DFT results

BAl2P2As in Imm2, (100) surface, 3.7 Å film by PBE+D3(BJ) => E_vac − E_VBM 5.7 eV
SnGe4Si(11-20) in P3m1, 4.1 Å film, hydrogen-capped by DFT (LDA) => E_vac − E_VBM 5.0 eV
K2MgH2F2 in I4/mmm by PBE+D3(BJ) (remark: doubtful) => hole effective mass (harmonic mean over directions) 2.634 mₑ
LiInO2 in I41/amd, (100) surface, 6.5 Å film by DFT-PBE => E_vac − E_VBM 5.5 eV